First-principles data

YbMn2Ge2(100) (#139), 3.9 Å thick film
functional: PBEsol+SOC
remark: 4f moments left out
average DOS within approximately ±0.2 eV of the Fermi level: 0.706 states/eV per atom
maximum local spin moment: 2.924 μB
maximum magnitude of the site-projected orbital moment: 0.002 μB

MgCd5STe5 (#156), Bi_S, site fraction 1/4
functional: DD-RSH-CAM
remark: doubtful
theoretical largest energy gap near the Fermi level: 0.839 eV
theoretical energy gap between occupied and unoccupied states: 0.839 eV

Ge4Bi3InTe10 (Pm), neutral Bi vacancy (site 3 of 3), 36-atom cell, from the pure elements
functional: r2SCAN+rVV10
defect formation enthalpy ΔHf: 0.80 eV

Mg2Zn3Te5 (I-4m2), (100) surface, 8.8 Å film
functional: DFT-LDA
ionisation energy: 5.64 eV

Nb2Al3(001) (#12), 14.3 Å thick film
functional: r2SCAN meta-GGA
work function Φ: 3.34 eV

Fe6CoPd3Ni2 (#99), Li_Pd (site 2 of 3), x_Li = 8.33%
functional: r2SCAN meta-GGA
average DOS within approximately ±0.4 eV of the Fermi level: 0.664 states/eV per atom
spin polarization around the Fermi energy: -61.33 %
total magnetization of the cell: 89.88 μB
maximum local spin moment: 3.213 μB

CdHg4S2Se3 (#119)
functional: PET-OMat-S (machine-learned potential)
remark: without LO-TO splitting
ω_max(Γ): 241 cm-1

La2PtPd(11-20) (#166), 8.4 Å thick film
functional: r2SCAN meta-GGA
average nearest-neighbor distance: 2.869 angstrom
slab thickness d between the centres of the outermost atoms: 6.461 angstrom
minimum interatomic distance: 2.841 angstrom